Compound	Symmetry	System	Theory	Remark	Result
first intermediate in the aqueous cleavage of the Ge-O bond of Ge(OH)3-OH by F⁻	-	3 further explicit waters, etchant at 1 mol/L, associative path; at this point: adduct	ωB97M-V/SMD//B3LYP-D4	-	Ge–O(leaving group) Wiberg bond index 0.60; IAO charge on the central Ge atom 1.75 e; partial charge on the leaving oxygen from intrinsic atomic orbital analysis -0.88 e; WBI(Ge–F, new bond) 0.45
wurtzite AlN containing 4.17 at.% boron relative to total cations	-	(0001) film at +1% biaxial strain, one quasi-random Al46B2N48 cell	r²SCAN	not checked against measurements	a lattice parameter 3.117 Å; lattice parameter c 4.918 Å
β-Si3N4(0001) bearing 6.0 NH2 and 6.0 NH per nm², following the adsorption of 5.3 HCl per nm²	-	1.50 nm² cell	r2SCAN+rVV10	-	mean Bader charge before modification of surface N bonded to 1 H of the added atoms -1.57 e; q_N from Bader analysis, averaged over surface N with 1 bonded added H, after modification -1.46 e
non-crystalline InGaZnO4 formed by cooling at 270 kelvin per picosecond	-	Ga atom (neighbours O at 1.91, 1.93, 2.05, 2.10 and 2.12 Å; H at 1.76 Å; nearest metal Ga at 2.99 Å; 1.76 Å from the defect) at an O vacancy holding one H (charge -1; as H on metal; the missing O was bonded to 2 In and 1 Ga; nearest metals Zn at 1.5 Å, In at 1.9 Å, Zn at 2.1 Å, Zn at 2.6 Å and Ga at 3.0 Å)	r2SCAN ΔSCF	not checked against measurements; a learned potential made the glass; metals trap two of the electrons, and in HSE06 such forms are almost never as stable as charge +1; includes a lasting rearrangement of the glass; without the cell's charged background, about 0.2 eV higher per unit of positive charge	ΔBE(Ga 2p) relative to the Ga mean in the defect-free film 0.01 eV
gaseous NF2Br⁻	-	doublet, in loosely held pieces, anion of: bromodifluoroamine	ωB97X-D3(BJ)	-	vibrational wavenumber in the harmonic approximation (mode 1 out of 6, lowest first) 56 cm-1; vibrational wavenumber in the harmonic approximation (mode 2 out of 6, lowest first) 68 cm-1; vibrational wavenumber in the harmonic approximation (mode 3 out of 6, lowest first) 146 cm-1; vibrational wavenumber in the harmonic approximation (mode 4 out of 6, lowest first) 584 cm-1; vibrational wavenumber in the harmonic approximation (mode 5 out of 6, lowest first) 958 cm-1; vibrational wavenumber in the harmonic approximation (mode 6 out of 6, lowest first) 1090 cm-1
monoclinic HfO2	P21/c	Cr on Hf's site, net spin 3 μB at charge -1 and 4 μB at charge -2	HSE06	one vibration describes it poorly; the host also self-traps holes; from an extrapolated curve; such barriers missed their lab check, and real ones can be far lower	classical hole capture barrier at charge -2 from the configuration coordinate diagram 2.32 eV
Si(100)-(2×1), with one Cl on each dimer atom	-	HfCl4 adsorbed, 1.18 nm² cell	r2SCAN+rVV10	-	change in the cell's dipole moment on adsorption (positive if its positive end points outward) -0.08 e Å; shift in the adsorption energy due to zero-point vibrations 0.01 eV; harmonic ΔS of adsorption at 250 °C and 1 bar -157 J/(mol K)
Mo	Im-3m	freestanding (100) thin film (t = 1.1 nm), 7 atomic layers, with 10.1 F atoms/nm² adsorbed in an ordered layer on the top face	RPBE on rescaled r2SCAN geometries	this method missed its lab check on elements' work functions	average work function of the top and bottom surfaces 4.52 eV